Within r2SCAN+rVV10, t-phase ZrO2 (space group P42/nmc) with 9.38 cation% Y and 9.38 cation% V (fully relaxed Zr26Y3V3O64 supercell, one special quasi-random structure) is found to have an average AIM (Bader) charge of Y of 2.27 e. HfO2 + 6.25 at.% Y + 3.12 at.% Mo (cation basis), orthorhombic Pbca, antipolar (fully relaxed Hf29Y2MoO64 supercell, one special quasi-random structure) was studied in r2SCAN+rVV10, where its average AIM (Bader) charge of Y equals 2.25 e, its average AIM (Bader) charge of Hf equals 2.73 e, its average AIM (Bader) charge of Mo equals 2.85 e and its average AIM (Bader) charge of O equals -1.35 e.